DFT results

orthorhombic Ni1 Si2 Zr1 in Pmn21, -0.75% biaxial strain in the (100) plane
functional: GGA-PBE
density of states N(E) averaged over approximately EF ± 0.2 eV: 0.279 states/eV per atom
strain energy Es: 1.058 meV atom⁻¹
avg. in-plane stress (+ = tension): -1.677 GPa